Computed values

Crystal; Space group; Theory; Result
TaCuGaAl; Pmmm; DFT (LDA); volume 14 Å³/atom
NiAs-type SnPt; -; DFT-HSE06; N(E) within ~0.4 eV of EF 0.316 states/eV per atom
silver mercury aluminum sulfide (AgHg₂AlS₄); I4̄2m; DFT-HSE06; "lattice parameter along the a axis 5.843 Å; unit-cell parameter c 11.07 Å; ρ 5.839 g/cc; ⟨dNN⟩ 2.379 Å"
Ga₅As₄Sb; R3m; DFT-PBEsol; "G_Hill 38.22 GPa; Young's modulus E in the Hill approximation 95.66 GPa; stiffness matrix element C11 119.9 GPa; stiffness matrix element C12 39.76 GPa; stiffness matrix element C13 31.66 GPa; stiffness matrix element C33 131.2 GPa"